Computed values

LaRu3Ni2 (P6/mmm)
functional: r²SCAN
bulk modulus B: 189 GPa

B19 TiAu (Pmma), at 10 GPa
functional: LDA (VWN)
mean density of states in a window of roughly ±0.2 eV centred on EF: 1.226 states/eV per atom
mean magnitude of the group velocity on the Fermi surface: 2.697 10⁵ m/s

Nb4ReMo (Cmmm, no. 65)
functional: r²SCAN-L
mean density of states in a window of roughly ±0.2 eV centred on EF: 0.596 states/eV per atom

Mg6CuGa (Amm2, no. 38), shear strain of +2.25% between the [100] and [010] directions
functional: revTPSS
calculated bandgap: 0.00 eV